{"formula": "Si1 Te1 Ti1", "sg": "P4/nmm, tetragonal", "xc": "r2SCAN with the coupling to phonons", "r2SCAN Sommerfeld coefficient [mJ/(mol K²)]": 2.52}
{"formula": "Zr₂Nb₂MoAl intermetallic", "sg": "Cmcm, orthorhombic", "xc": "r2SCAN with the coupling to phonons", "r2SCAN Sommerfeld coefficient [mJ/(mol K²)]": 30.99}
{"formula": "ScAl2B4", "sg": "Immm", "xc": "r2SCAN with the coupling to phonons", "r2SCAN Sommerfeld coefficient [mJ/(mol K²)]": 1.94}
{"formula": "lithium indium boride Li₅InB₄", "sg": "P2/m, monoclinic", "xc": "r2SCAN with the coupling to phonons", "r2SCAN Sommerfeld coefficient [mJ/(mol K²)]": 7.30}
{"formula": "scandium molybdenum boride ScMoB₃", "sg": "Cmcm, orthorhombic", "xc": "r2SCAN with the coupling to phonons", "r2SCAN Sommerfeld coefficient [mJ/(mol K²)]": 2.70}
{"formula": "Zr₆OsPb₂ intermetallic", "sg": "P6̄2m, hexagonal", "xc": "r2SCAN with the coupling to phonons", "r2SCAN Sommerfeld coefficient [mJ/(mol K²)]": 51.96}
{"formula": "LiSn intermetallic", "sg": "I2₁3, cubic", "xc": "r2SCAN with the coupling to phonons", "r2SCAN Sommerfeld coefficient [mJ/(mol K²)]": 2.14}
{"formula": "TbS", "sg": "Fm-3m", "xc": "r2SCAN with the coupling to phonons", "r2SCAN Sommerfeld coefficient [mJ/(mol K²)]": 3.40}
{"formula": "TiTaRu₂ intermetallic", "sg": "Fm3̄m, cubic", "xc": "r2SCAN with the coupling to phonons", "r2SCAN Sommerfeld coefficient [mJ/(mol K²)]": 11.59}
{"formula": "AgCdAl₈ intermetallic", "sg": "R3m, rhombohedral", "xc": "r2SCAN with the coupling to phonons", "r2SCAN Sommerfeld coefficient [mJ/(mol K²)]": 9.44}
{"formula": "NbGa₃ intermetallic", "sg": "I4/mmm, tetragonal", "xc": "r2SCAN with the coupling to phonons", "r2SCAN Sommerfeld coefficient [mJ/(mol K²)]": 1.66}
{"formula": "LiPdH", "sg": "P4/mmm", "xc": "r2SCAN with the coupling to phonons", "r2SCAN Sommerfeld coefficient [mJ/(mol K²)]": 1.51}
{"formula": "scandium zirconium molybdenum carbide ScZrMo₂C₄", "sg": "P3̄m1, trigonal", "xc": "r2SCAN with the coupling to phonons", "r2SCAN Sommerfeld coefficient [mJ/(mol K²)]": 13.59}
{"formula": "SrAgAl intermetallic", "sg": "P2₁3, cubic", "xc": "r2SCAN with the coupling to phonons", "r2SCAN Sommerfeld coefficient [mJ/(mol K²)]": 2.69}
{"formula": "H1 Si1 Sr1", "sg": "R3̄m, rhombohedral", "xc": "r2SCAN with the coupling to phonons", "r2SCAN Sommerfeld coefficient [mJ/(mol K²)]": 1.62}
{"formula": "MoB3", "sg": "R-3m", "xc": "r2SCAN with the coupling to phonons", "r2SCAN Sommerfeld coefficient [mJ/(mol K²)]": 3.57}
{"formula": "rubidium iridium arsenide RbIrAs", "sg": "P4/nmm, tetragonal", "xc": "r2SCAN with the coupling to phonons", "r2SCAN Sommerfeld coefficient [mJ/(mol K²)]": 4.70}
{"formula": "rhodium indium arsenide Rh₄InAs₃", "sg": "Imm2, orthorhombic", "xc": "r2SCAN with the coupling to phonons", "r2SCAN Sommerfeld coefficient [mJ/(mol K²)]": 5.92}
{"formula": "niobium copper silicide Nb₄CuSi", "sg": "P4/mcc, tetragonal", "xc": "r2SCAN with the coupling to phonons", "r2SCAN Sommerfeld coefficient [mJ/(mol K²)]": 20.57}
{"formula": "CuTlInGa₃ intermetallic", "sg": "P4/nmm, tetragonal", "xc": "r2SCAN with the coupling to phonons", "r2SCAN Sommerfeld coefficient [mJ/(mol K²)]": 9.04}
{"formula": "thallium lead sulfide TlPb₆S₇", "sg": "R3̄, rhombohedral", "xc": "r2SCAN with the coupling to phonons", "r2SCAN Sommerfeld coefficient [mJ/(mol K²)]": 19.30}
{"formula": "ScCu₂Tl intermetallic", "sg": "Fm3̄m, cubic", "xc": "r2SCAN with the coupling to phonons", "r2SCAN Sommerfeld coefficient [mJ/(mol K²)]": 4.08}
{"formula": "lithium aluminum boride Li₂AlB₂", "sg": "R3̄m, rhombohedral", "xc": "r2SCAN with the coupling to phonons", "r2SCAN Sommerfeld coefficient [mJ/(mol K²)]": 5.02}
{"formula": "Li3In", "sg": "Fm-3m", "xc": "r2SCAN with the coupling to phonons", "r2SCAN Sommerfeld coefficient [mJ/(mol K²)]": 5.52}
{"formula": "tin phosphide SnP₃", "sg": "R3̄m, rhombohedral", "xc": "r2SCAN with the coupling to phonons", "r2SCAN Sommerfeld coefficient [mJ/(mol K²)]": 2.70}
{"formula": "TiRuRhIn intermetallic", "sg": "P4/nmm, tetragonal", "xc": "r2SCAN with the coupling to phonons", "r2SCAN Sommerfeld coefficient [mJ/(mol K²)]": 1.40}
{"formula": "titanium telluride Ti₃Te", "sg": "Pm3̄m, cubic", "xc": "r2SCAN with the coupling to phonons", "r2SCAN Sommerfeld coefficient [mJ/(mol K²)]": 27.64}
{"formula": "yttrium scandium sulfide YScS₂", "sg": "P6₃/mmc, hexagonal", "xc": "r2SCAN with the coupling to phonons", "r2SCAN Sommerfeld coefficient [mJ/(mol K²)]": 6.78}
{"formula": "hafnium molybdenum rhenium germanide Hf₃Mo₂ReGe₃", "sg": "Amm2, orthorhombic", "xc": "r2SCAN with the coupling to phonons", "r2SCAN Sommerfeld coefficient [mJ/(mol K²)]": 42.32}
{"formula": "terbium scandium sulfide TbSc₄S₅", "sg": "I4/m, tetragonal", "xc": "r2SCAN with the coupling to phonons", "r2SCAN Sommerfeld coefficient [mJ/(mol K²)]": 23.85}
{"formula": "F1 K1 Nb4 O5", "sg": "P4/mmm, tetragonal", "xc": "r2SCAN with the coupling to phonons", "r2SCAN Sommerfeld coefficient [mJ/(mol K²)]": 5.72}
{"formula": "thallium selenide Tl₇Se₈", "sg": "Fm3̄m, cubic", "xc": "r2SCAN with the coupling to phonons", "r2SCAN Sommerfeld coefficient [mJ/(mol K²)]": 22.69}